{"compound": "ScHf3Al12", "space_group": "P4mm", "system": "-1% uniaxial deformation along [001]", "method": "DFT (PBE)", "average volume per atom [Å³/atom]": 17.2}
{"compound": "B11 TiCu", "system": "pressurized to 1.5 GPa", "method": "PET-MAD-S 1.6 (machine-learned potential)", "lowest q = 0 optical phonon frequency ν_opt (minus sign if imaginary) [cm-1]": 179.3}
{"compound": "In6PAs4Sb", "space_group": "R3", "method": "HSE06 hybrid DFT", "theoretical VBM–CBM gap [eV]": 0.30}
{"compound": "GaAlP2", "space_group": "R3m", "system": "+3.6% biaxial strain in the (0001) plane, other dimensions held", "method": "PET-OMAD-S (machine-learned potential)", "ΔE vs. the undeformed cell [meV per atom]": 30.25, "average of the two in-plane principal stresses (tension taken as positive) [GPa]": 6.145}